Simulation summary

compound  case  theory  remark  Et − Ev (+1/0), a-InGa3Zn2O8 [eV]
interstitial H near the interface of amorphous Al2O3 on amorphous InGa3Zn2O8  4.0 Å into the amorphous InGa3Zn2O8 from interface 1, bonded to 1 O at charge +1, bonded to 1 Ga + 1 Zn at charge -1  TASK  one site in one model; one charge is only metastable; includes a wider rearrangement of the stack; the same calculation in HSE06 missed its lab check  5.25